Calculations on CsNa₄CuO₂Se (P4/mmm, tetragonal) with r2SCAN+D3(BJ) (remark: without LO-TO splitting) yield a highest zone-center phonon of 670 cm⁻¹.
With DFT (LDA), we obtain for MgLaAg₂ (R3̄m, rhombohedral) a formation energy of -0.28 eV per atom.